Simulation summary

crystal; space group; theory; atomic volume [Å3/atom]
NaBaH3 (sodium barium hydride); Pm-3m; DFT-r2SCAN; 15.3
MnOs intermetallic; Pm-3m; DFT-r2SCAN; 13.4